Simulation summary

| Crystal | Space group | Case | Theory | Remark | Result |
|---|---|---|---|---|---|
| monoclinic zirconium dioxide | - | point defect Pd_Zr, charge 0, atom: O with 3 Zr at 2.07 to 2.13 Å, 2.9 Å from the defect | r²SCAN ΔSCF | such values missed their lab check | core-level O 1s binding-energy shift (relative to the same site in the perfect crystal) -0.65 eV; core-level O 1s binding-energy shift (relative to the mean over O's sites in the perfect crystal) -0.43 eV; initial-state part of the O 1s shift (relative to the same site in the perfect crystal) -0.64 eV; final-state (screening) part of the O 1s shift (relative to the same site in the perfect crystal) -0.01 eV |
| silicon carbide | P63mc | O_C at the C core of the basal-plane 90° Shockley partial dislocation, 4H polytype, Burgers vector 1/3⟨1-100⟩, line along ⟨11-20⟩, glide plane (0001), core structure: glide set, with the double-period reconstruction, one defect per 12.3 Å of line | HSE06 on r²SCAN geometries | not checked against measurements | most stable charge state (at the core, Fermi level at mid-gap) 0.00 e; most stable charge state (in the bulk, Fermi level at mid-gap) 2 e; transition level above the bulk valence band (0/-1, at the core) 2.87 eV; transition level above the bulk valence band (+2/+1, in the bulk) 2.12 eV; transition level above the bulk valence band (+1/0, in the bulk) 2.33 eV |
| dissociative electron capture by gaseous Mo(C6H6)(CO) to form the Mo(CO)⁻ anion and neutral C6H6 | - | - | B2GP-PLYP-D3(BJ)//ωB97X-D3(BJ) | not checked against measurements; the double hybrid and the other functionals disagree; a ground state's spin is unsure | thermochemical threshold energy at 0 K 2.49 eV |
| rhodium silicide | P21/c | r2SCAN-relaxed structure, a < b < c | r²SCAN + SOC + Boltzmann transport with a constant mean free path | the same calculation in r2SCAN missed its lab check | ordinary weak-field Hall coefficient at 295 K (negative if electron-like) (averaged over directions) 9.01 ×10⁻¹⁰ m³/C |
| (110)-oriented silicon with hydrogen surface termination outside the reaction site | - | band of the scissor of SiH2 bonded to Cl and Si (one mode per cell) at the reacting site after the step SiH2Cl2(g) → SiH2Cl* + Cl* (at two bonded surface atoms (bare Si and bare Si)), 1.3 nm² surface cell | GGA-PBEsol | the product may have lower forms | harmonic wavenumber 861 cm-1 |
| low-density amorphous InGaZnO4 (4.75 g/cm³) | - | In atom (neighbours O at 2.09, 2.09, 2.13 and 2.13 Å; nearest metal Zn at 3.16 Å; 1.95 Å from the defect) at an O vacancy (charge +1; the missing O was bonded to 2 In and 1 Ga; nearest metals Ga at 1.7 Å, In at 2.0 Å, In at 2.3 Å, Ga at 3.3 Å and Zn at 3.8 Å) | LAK on r²SCAN geometries | not checked against measurements; a learned potential made the glass; the isotropic part lacks core polarization; this form is never the stable one in HSE06 | isotropic ¹¹⁵In hyperfine coupling 1057 MHz; principal ¹¹⁵In hyperfine value (smallest in size) 1009 MHz; principal ¹¹⁵In hyperfine value (middle in size) 1016 MHz; principal ¹¹⁵In hyperfine value (largest in size) 1147 MHz |
| single gas-phase pair of neutral N and Ag atoms | - | most stable electronic state found, E = 0 for the dissociated atoms | scalar-relativistic LDA | not checked against measurements | interaction energy (0.45 Å apart) 911.1 eV; interaction energy (0.5 Å apart) 675.9 eV; interaction energy (0.6 Å apart) 369.8 eV; interaction energy (0.7 Å apart) 205.3 eV; interaction energy (0.8 Å apart) 117.8 eV; interaction energy (0.9 Å apart) 69.58 eV |
| reaction of HF with Si(OH)F2–OSi(OH)3 (model compound for SiO2) that cleaves the Si–O linkage in aqueous solution | - | microsolvated by 3 extra waters, 1 mol/L etchant, associative route | B3LYP-D4/C-PCM | this method missed its lab check | Gibbs energy rise at 25 °C (between the two points that set ωB97M-V's barrier) 22.1 kJ/mol |
| amorphous Si3N4 film surface with NH2 and NH site densities of 4.3 and 4.3 nm⁻², respectively | - | Ge2H6 adsorbed, surface cell area 1.16 nm² | rev-vdW-DF2//r²SCAN+rVV10 | not checked against measurements; one patch of a glass that a learned potential made; the slab has a lower form | molecular adsorption energy (negative if bound) -0.42 eV |
| a regular Si-O bond near the interface of SiO2 on Si(001) | - | 0.7 Å into the amorphous SiO2 from interface 1, total charge 0, reaction: among the atoms of Si-O + H2O, a step that breaks O-H and forms Si-O and O-H | HISS | one path at one site in one model; the reactants have a lower arrangement; not checked against measurements | energy of the initial state relative to the neutral site alone and H2O in the gas 0.36 eV |
| zinc-blende ZnSe | F-43m | point defect As_Zn | r²SCAN with HSE06 band edges | - | lowest stable charge -1 e |
| the gas-phase dissociative ionization e⁻ + PCl2Br → PClBr + Cl⁺ + 2 e⁻ | - | - | ωB97M-V//ωB97X-D3(BJ) | not checked against measurements | thermochemical threshold energy at 0 K 16.28 eV |
| an interstitial N2 molecule in amorphous In-Ga-Zn oxide (In:Ga:Zn = 2:1:3) | - | Fermi level at the conduction band minimum, against N2 gas | HSE | a learned potential made the glass; not checked against measurements; without dispersion | standard deviation over sites beside voids of the formation energy (charge 0) 0.58 eV |
| amorphous indium gallium zinc oxide with an atomic ratio of In:Ga:Zn = 3:1:2 | - | O atom (bonded to 3 In and 1 Zn; 3.46 Å from the defect) at an O vacancy holding one H (charge +1; as H on metal; the missing O was bonded to 1 In, 1 Ga and 2 Zn; nearest metals Zn at 2.0 Å, Zn at 2.0 Å, In at 2.5 Å, Ga at 2.9 Å and Ga at 3.2 Å) | r²SCAN | such values missed their lab check; a learned potential made the glass | quadrupole coupling C_Q of ¹⁷O -2.29 MHz; field-gradient asymmetry η 0.33 |
| Mn at the (11-23)[1-100] symmetric tilt grain boundary of hcp Ru | - | solute at the most compressed Ru site of the GB, 1 atom per 0.83 nm² | r²SCAN | this method missed its lab check | segregation energy from a substitutional site in bulk Ru (negative if bound) -0.11 eV |
| gas-phase reaction SeH(OMe) → SeH2 + HCHO | - | - | ωB97M-V//PBE0-D3(BJ) | not checked against measurements | reaction enthalpy at 298 K -18.3 kJ/mol; Gibbs energy of reaction at 298 K and 1 bar -60 kJ/mol; Gibbs energy of reaction at 500 K and 1 bar -88 kJ/mol; Gibbs energy of reaction at 700 K and 1 bar -115 kJ/mol |
| a-InGaO (In:Ga = 3:1) | - | O atom (bonded to 4 In; 3.68 Å from the defect) at an O vacancy (charge +2; the missing O was bonded to 3 In; nearest metals In at 2.2 Å, In at 2.3 Å, In at 2.3 Å, In at 3.6 Å and In at 3.6 Å) | LAK on r²SCAN geometries | such values missed their lab check; a learned potential made the glass; the sign means little, as η is near 1 | quadrupole coupling C_Q of ¹⁷O -3.51 MHz |
| bare NiSi(010), in the setting Pnma, whose b is the shortest axis | - | C atom (in C4H10AlO; bonded to H, O and 2 C) of reacted AlMe2(OiPr) (split into C4H10AlO (on Ni and Si) and CH3 (on Si)), coverage 0.44 per nm² | RPBE ΔSCF on r²SCAN+rVV10 geometries | not checked against measurements; the thin slab distorts; the surface is metastable, as it has a lower form; other products may be lower | core-level C 1s binding-energy shift (relative to C bonded to H, O and 2 C in gaseous AlMe2(OiPr), after adding the adsorbate-free surface's work function) -0.50 eV |
| fifth transition state in the aqueous cleavage of the Si-N bond of Si(NHSiH3)F2-NHSiH3 (a cluster model of silicon nitride) by water (helped by H3PO4) | - | 3 further explicit waters, etchant at 1 mol/L, associative path; at this point: H transfer | B3LYP-D4/C-PCM | - | Si-N distance (bond to the leaving group) 1.945 Å; magnitude of the imaginary frequency 858 cm-1 |
| abstraction of one CH3CH(CH2)CH3 ligand from Al(CH3CH(CH2)CH3)3Cl* by ScCl2* to yield Al(CH3CH(CH2)CH3)2Cl* and Sc(CH3CH(CH2)CH3)Cl2* on Al/Sc-terminated Al3Sc(111) | - | - | harmonic transition-state theory on optB88-vdW//rev-vdW-DF2 | the same calculation in rev-vdW-DF2 missed its lab check on barriers; the saddle is only one stage's, and another may be higher; DFT didn't follow the whole path | log10 of the forward rate constant in s⁻¹ (200 °C, per site at unit coverages) 8.8; log10 of the forward rate constant in s⁻¹ (300 °C, per site at unit coverages) 9.5; log10 of the forward rate constant in s⁻¹ (400 °C, per site at unit coverages) 10.0; log10 of the backward rate constant in s⁻¹ (300 °C, per site at unit coverages) 2.3 |
| the aqueous cleavage of the Ge-O bond of GeH2(GeH3)-OH (a cluster model of germanium) by HF2⁻ | - | 3 further explicit waters, etchant at 1 mol/L, associative path | r²SCAN-D4/SMD//B3LYP-D4 | this method missed its lab check | Gibbs energy of the reactant complex relative to the separated reactants (25 °C) 13.7 kJ/mol; Gibbs energy of the intermediate relative to the separated reactants (adduct, 25 °C) 25.6 kJ/mol; Gibbs energy of the product complex relative to the separated reactants (25 °C) 7.6 kJ/mol |
| bare W(110) | - | reaction F* + BF2* → BF3 (ligand's removal by a reducing agent's fragment; following BF3 → BF2* + F*; the grafted B is bonded to two W of the surface), 1.13 nm² cell | RPBE//r²SCAN+rVV10 | not checked against measurements | activation barrier 0.17 eV; reverse barrier (from the adsorbed products) 0.24 eV |
| TaC | Fm-3m | Cl trapped at a vacancy of C | r²SCAN | not checked against measurements; the small cell strains the interstitial, raising its energy | log10 of the vacancies per host atom needed to trap half of the Cl (100 °C) -73.7; log10 of the vacancies per host atom needed to trap half of the Cl (400 °C) -40.5; log10 of the vacancies per host atom needed to trap half of the Cl (800 °C) -25.1 |
| monolayer NbOBr2 in the NbOI2 structure | - | biaxially strained by +4%, polar distortion removed, polar-phase cell retained | HSE06 on r²SCAN+rVV10 geometries | not checked against measurements | energy relative to the polar form 468.63 meV per 8-atom cell |
| the gas-phase ion-pair formation e⁻ + YCl2(OMe) → YCl2⁺ + OCH3⁻ + e⁻ | - | - | r²SCAN-D4//ωB97X-D3(BJ) | not checked against measurements | thermochemical threshold energy at 0 K 10.00 eV |
| removal of one oxygen atom from an isolated TeO(OH)2 molecule to leave Te(OH)2 | - | - | B2GP-PLYP-D3(BJ)//ωB97X-D3(BJ) | not checked against measurements | bond dissociation energy at 0 K 4.12 eV |
| an isolated pair of neutral He and O atoms | - | lowest electronic state found, spin-unrestricted | scalar-relativistic ωB97M-V | unlike r2SCAN's | net number of unpaired spins (1.3 Å apart) 0.00 |
| the reaction cyclo[CH(SiH3)CHCHCHCH]* → cyclo[CH(SiH2)CHCHCHCH]* + H* on Si/Ti-terminated C54-TiSi2(131) (axes a < b < c) | - | - | harmonic transition-state theory on r²SCAN+rVV10//rev-vdW-DF2 | the same calculation in rev-vdW-DF2 missed its lab check on barriers; an adsorbate has partly split | log10 of the backward rate constant in s⁻¹ (300 °C, per site at unit coverages) 11.5 |
| gas-phase dissociation Ga(Me-amd)⁻ (rearranged) → Ga⁻ + Me-amd | - | Me-amd: N,N'-dimethylacetamidinato | ωB97M-V//ωB97X-D3(BJ) | not checked against measurements; an atom's spin-orbit lowering may be too small; the ion is at best metastable; a dipole-bound anion wouldn't show in this basis | dissociation energy at 0 K 3.16 eV |
| rutile TiO2 with 1 Ba for Ti and 2 interstitial H in 16 formula units | - | lowest arrangement found, stress-free, space group P1, the ideal rutile cell's axes a ≤ b | PBEsol on r²SCAN+rVV10 geometries | this method missed its lab check; the rutile cell is partly reconstructed; the rutile cell can't hold a distortion that may lower it | optical permittivity along a 6.45; optical permittivity along b 6.53; optical permittivity along c 7.50 |
| monoclinic P21/c Hf0.5Zr0.5O2 doped with 6.25% Ce on the cation sites | - | polar-phase (001) in-plane lattice, ε∥ = -3%, this phase in its lowest-energy epitaxial orientation, single quasirandom Hf15Zr15Ce2O64 supercell | r²SCAN+rVV10 | not checked against measurements | energy relative to the polar Pca21 film -14.6 meV per formula unit |
| gaseous FeCpEt(CO)2 | - | - | PBE0-D3(BJ) | - | dipole moment 2.69 D; HOMO energy -6.78 eV; calculated HOMO-LUMO gap 6.21 eV; zero-point energy 444.1 kJ/mol; standard entropy at 298 K 452 J/(mol K); harmonic wavenumber of the strongest infrared band 2078 cm-1 |